{"compound": "rhombohedral dibismuth tritelluride", "space_group": "R-3m, No. 166", "method": "DFT-HSE06", "calculated least direct gap [eV]": 0.90, "calculated band gap with spin-orbit coupling [eV]": 0.07, "experiment": "smallest direct gap = 0.18 eV, band gap = 0.13 eV (tetradymite-type, 300 K)"}
{"compound": "wolframite-type manganese tungsten oxide", "method": "r2SCAN+U+rVV10", "calculated least direct gap [eV]": 2.59}
{"compound": "barium strontium bismuth oxide (BaSr3Bi2O)", "space_group": "I4mm, No. 107", "method": "DFT-HSE06", "calculated least direct gap [eV]": 1.29}
{"compound": "BaAg2SiSe4", "space_group": "I-42m", "method": "DFT-HSE06", "calculated least direct gap [eV]": 1.86, "calculated band gap with spin-orbit coupling [eV]": 1.22, "experiment": "band gap = 1.83 eV (tetragonal)"}
{"compound": "Li3LaBi2", "space_group": "P-3m1", "method": "DFT-HSE06", "calculated least direct gap [eV]": 1.10, "calculated band gap with spin-orbit coupling [eV]": 0.00}
{"compound": "Tl6PbI8", "space_group": "Fm-3m", "method": "DFT-HSE06", "calculated least direct gap [eV]": 2.66, "calculated band gap with spin-orbit coupling [eV]": 2.28}
{"compound": "holmium gallium oxide (HoGaO3)", "space_group": "Pnma, No. 62", "method": "DFT-r2SCAN", "remark": "4f levels left out", "calculated least direct gap [eV]": 4.71}
{"compound": "NaPb2BiO6", "space_group": "R3", "method": "DFT-HSE06", "calculated least direct gap [eV]": 2.21, "calculated band gap with spin-orbit coupling [eV]": 1.56, "density [g/cm³]": 8.58, "energy above competing phases [meV/atom]": 36}
{"compound": "CaHo2Te2Se2", "space_group": "P2/m, No. 10", "method": "DFT-HSE06", "remark": "4f levels left out", "calculated least direct gap [eV]": 1.65, "calculated band gap with spin-orbit coupling [eV]": 1.41}
{"compound": "K2Pd3Se4", "space_group": "Fddd", "method": "DFT-HSE06", "calculated least direct gap [eV]": 1.67, "calculated band gap with spin-orbit coupling [eV]": 1.51}
{"compound": "Dy5Si2BO13", "space_group": "P21/m, No. 11", "method": "DFT-HSE06", "remark": "4f levels left out", "calculated least direct gap [eV]": 6.43, "calculated band gap with spin-orbit coupling [eV]": 6.40}
{"compound": "antiperovskite Ca3SnO", "space_group": "Pm-3m", "method": "r2SCAN+rVV10", "calculated least direct gap [eV]": 0.11, "calculated band gap with spin-orbit coupling [eV]": 0.00}
{"compound": "Cu2ZnSnSe2S2", "space_group": "C2, No. 5", "method": "DFT-HSE06", "calculated least direct gap [eV]": 0.89, "calculated band gap with spin-orbit coupling [eV]": 0.85}
{"compound": "AgAuTeS3", "space_group": "P21/c, No. 14", "method": "r2SCANh", "calculated least direct gap [eV]": 1.73, "calculated band gap with spin-orbit coupling [eV]": 1.68, "density [g/cm³]": 5.57, "energy above competing phases [meV/atom]": 52}
{"compound": "zinc platinum oxide (ZnPtO3)", "space_group": "R-3, No. 148", "method": "DFT-HSE06", "calculated least direct gap [eV]": 3.46}
{"compound": "KCuHfTe3", "space_group": "P21/m", "method": "DFT-HSE06", "calculated least direct gap [eV]": 0.58, "calculated band gap with spin-orbit coupling [eV]": 0.38}
{"compound": "strontium lead sulfide (SrPb3S4)", "space_group": "R-3m, No. 166", "method": "DFT-HSE06", "calculated least direct gap [eV]": 1.44, "calculated band gap with spin-orbit coupling [eV]": 0.97}
{"compound": "potassium metatitanate (K2TiO3)", "space_group": "Cmcm, No. 63", "method": "DFT-HSE06", "calculated least direct gap [eV]": 5.28, "density [g/cm³]": 3.02, "energy above competing phases [meV/atom]": -33, "experiment": "density = 3.1 g/cm³"}
{"compound": "Cs2CuNbSe4", "space_group": "Fddd", "method": "DFT-HSE06", "calculated least direct gap [eV]": 2.91, "calculated band gap with spin-orbit coupling [eV]": 2.50}
{"compound": "MoSb2O4(TeO3)2", "space_group": "C2/c", "method": "DFT-HSE06", "calculated least direct gap [eV]": 3.50}
{"compound": "InSbS4", "space_group": "P2/m", "method": "DFT-HSE06", "calculated least direct gap [eV]": 1.31, "calculated band gap with spin-orbit coupling [eV]": 0.99}
{"compound": "copper zinc aluminum oxide (CuZn2AlO4)", "space_group": "I-42m, No. 121", "method": "DFT-HSE06", "calculated least direct gap [eV]": 1.34}
{"compound": "mercury zinc selenide (HgZn2Se3)", "space_group": "Cc, No. 9", "method": "DFT-HSE06", "calculated least direct gap [eV]": 1.44, "calculated band gap with spin-orbit coupling [eV]": 1.31}
{"compound": "barium metasilicate (BaSiO3)", "space_group": "P-1, No. 2", "method": "DFT-HSE06", "calculated least direct gap [eV]": 5.94}